Computed values

RPBE run on GaCo₃Y₂ [R3̄m], (0001) surface finished: RPBE adsorption energy of N = -1.54 eV
RPBE run on Ce₂GeSi [P2₁/m], (001) surface finished: RPBE adsorption energy of N = -1.05 eV
RPBE run on PtIrOsMo [P2/m], (001) surface finished: RPBE adsorption energy of N = -0.33 eV, RPBE adsorption energy of O = 0.32 eV, RPBE adsorption energy difference E_ads(N) − E_ads(O) = -0.65 eV
RPBE run on Ti₆CN₅ [C2/m] finished: RPBE adsorption energy of N = 0.11 eV
RPBE run on OsPr₆Cs₄I₁₃ [C2/m], (110) surface (remark: relaxed again to a b axis 6% longer than its try's) finished: RPBE adsorption energy of N = -1.08 eV
RPBE run on In₃Cu₂Sr₃ [C2/m], (100) surface finished: RPBE adsorption energy of N = -0.01 eV
RPBE run on Ba4SrNiBi2 [Pbam], (100) surface (remark: relaxed again to a volume 9% larger than its try's) finished: RPBE adsorption energy of N = -0.74 eV
RPBE run on Ti₄N₅ [I4/m] finished: RPBE adsorption energy of N = 1.17 eV
RPBE run on Ce4Bi2O [I4/mmm], (211) surface finished: RPBE adsorption energy of N = -2.52 eV
RPBE run on Be₃Rh₄ [I4/mmm], (001) surface finished: RPBE adsorption energy of N = -0.61 eV, RPBE adsorption energy of O = 0.49 eV, RPBE adsorption energy difference E_ads(N) − E_ads(O) = -1.09 eV
RPBE run on Al₃Hf₂C₄ [P6₃/mmc], (0001) surface finished: RPBE adsorption energy of N = -0.62 eV
RPBE run on FeZrP [P6̄2m], (112̄1) surface finished: RPBE adsorption energy of N = -1.31 eV
RPBE run on SnLa [Pnma], (410) surface finished: RPBE adsorption energy of N = -1.22 eV
RPBE run on Sc₂CSe [P6₃/mmc] (remark: −0.91 eV on another face) finished: RPBE adsorption energy of N = -0.59 eV
RPBE run on SmCoAl [Pnma], (101) surface finished: RPBE adsorption energy of N = -1.05 eV
RPBE run on FeUAs [Pnma], (210) surface finished: RPBE adsorption energy of N = -0.99 eV
RPBE run on SnCo₄Sc₃ [R3̄m], (112̄0) surface finished: RPBE adsorption energy of N = -2.13 eV
RPBE run on IrTb₃Te₂ [C2/m] finished: RPBE adsorption energy of N = -0.90 eV
RPBE run on CuNiCe [Pnma], (101) surface (remark: relaxed again to a volume 10% larger than its try's) finished: RPBE adsorption energy of N = -1.42 eV
RPBE run on Th2GeSi3 [Imm2], (112) surface finished: RPBE adsorption energy of N = -1.20 eV
RPBE run on Pr₁₂N₇F₂ [C2/m], (001) surface finished: RPBE adsorption energy of N = -1.11 eV
RPBE run on CoWP [P6̄2m], (112̄1) surface finished: RPBE adsorption energy of N = -1.33 eV
RPBE run on GaEu₃O [Pm3̄m], (100) surface finished: RPBE adsorption energy of N = -1.07 eV
RPBE run on Ir₁₃Co₅Mn₂ [R3m], (0001) surface, slab: large finished: RPBE adsorption energy of N = -0.52 eV, RPBE adsorption energy of O = 0.56 eV, RPBE adsorption energy difference E_ads(N) − E_ads(O) = -1.07 eV
RPBE run on Ir₁₅Os₃W₁₄ [Pm] (remark: −1.14 eV on another face) finished: RPBE adsorption energy of N = -0.66 eV
RPBE run on Al₃GaLa₂ [P6̄m2], (101̄2) surface finished: RPBE adsorption energy of N = -1.43 eV
RPBE run on La3Pt2 [R-3], (10-11) surface finished: RPBE adsorption energy of N = -2.08 eV
RPBE run on Ru₂PrB₂ [Fddd], (111) surface finished: RPBE adsorption energy of N = -0.82 eV
RPBE run on VO [Pmmn], (010) surface finished: RPBE adsorption energy of N = -0.41 eV
RPBE run on CuNiLaSrGe₂N₂ [Pmm2], (111) surface finished: RPBE adsorption energy of N = 0.63 eV
RPBE run on GaRu₂Sm₃Ge₂ [Cmcm], (010) surface finished: RPBE adsorption energy of N = -0.80 eV
RPBE run on Mo₄ThGe₂ [Pnnm], (110) surface finished: RPBE adsorption energy of N = -1.52 eV